Task: estimate the transition-state theory with Eckart tunneling on ωB97M-V//ωB97X-D3(BJ) result for the ligand redistribution In(CH3)3(g) + Si2H6(g) → InH(CH3)2(g) + CH3SiH2SiH3(g) (remark: not checked against measurements).
Answer: log10 of the bimolecular rate constant in cm³/(molecule·s) at 100 °C (high-pressure limit) -32.2, log10 of the bimolecular rate constant in cm³/(molecule·s) at 200 °C (high-pressure limit) -28.6, log10 of the bimolecular rate constant in cm³/(molecule·s) at 300 °C (high-pressure limit) -26.2 and log10 of the bimolecular rate constant in cm³/(molecule·s) at 400 °C (high-pressure limit) -24.5